Within optB88-vdW on rev-vdW-DF2 geometries, an ordered monolayer of the thiol C8H18S (R-SH → RS* + H*, R = octyl, H* on a surface anion) on uncoated hexagonal La2O3 (0001) (3.74 molecules per nm², 2 per cell) (remark: not checked against measurements; includes a rearrangement of the surface) is found to have a reaction energy per molecule (from the uncoated surface and the gas, negative if favourable) of -2.20 eV.
An ordered monolayer of the carboxylic acid C3H6O2 (R-COOH → RCOO* + H*, R = ethyl, H* on a surface anion) on clean rutile TiO2(110) (3.49 molecules per nm², 2 per cell) was studied in BEEF-vdW on rev-vdW-DF2 geometries (remark: not checked against measurements; sensitive to the slab's thickness; protons moved, so the layer isn't quite the equation's product), where its reaction energy per molecule (from the uncoated surface and the gas, negative if favourable) equals -1.27 eV.
Within BEEF-vdW on rev-vdW-DF2 geometries, an ordered monolayer of the silanetriol C12H12O3Si (O-H* + R-Si(OH)3 → O-Si(OH)2R* + H2O, R = biphenyl-4-yl) on 4H-SiC(0001) with one OH on every top-layer Si atom (4.88 molecules per nm², 2 per cell) (remark: not checked against measurements; on the hexagonally stacked one of this polytype's two terraces; the silanes aren't cross-linked; a packing that reacted further is lower, so the layer may not last) is found to have a reaction energy per molecule (from the uncoated surface and the gas, negative if favourable) of 1.14 eV.
An ordered monolayer of the alcohol C18H38O (R-OH → RO* + ½ H2, R = octadecyl) on clean (110) facet of NiAl (3.46 molecules per nm², 2 per cell) was studied in BEEF-vdW on rev-vdW-DF2 geometries (remark: not checked against measurements), where its reaction energy per molecule (from the uncoated surface and the gas, negative if favourable) equals -1.96 eV and its work function of the uncoated surface equals 4.89 eV.